DFT (r2SCAN) run on amorphous InGaZnO4 with a low mass density of 4.75 g cm⁻³, O atom (bonded to 1 In, 1 Ga and 1 Zn; 3.20 Å from the defect) at interstitial H (charge +1; as a hydroxyl; nearest metals Ga at 2.4 Å, Zn at 2.5 Å, Zn at 2.7 Å, Zn at 2.7 Å and Zn at 3.2 Å) (remark: not checked against measurements; a learned potential made the glass; without the cell's charged background, about 0.2 eV higher per unit of positive charge; with the core hole its sign may differ) finished: O 1s BE shift (initial state only) vs. mean O BE of the defect-free film = 0.53 eV, O 1s binding energy shift without final-state effects, relative to the same atom in the absence of the defect = 0.32 eV
hybrid DFT (HSE06) run on low quartz (SiO2), (C_O–C_O) defect complex, charge -1, spin 1/2, about C1 symmetry, nucleus: O with 2 Si at 1.59 to 1.63 Å, 3.66 Å from the atom with the most spin finished: p-projected spin magnetization within the atom's PAW sphere = 0.007 electrons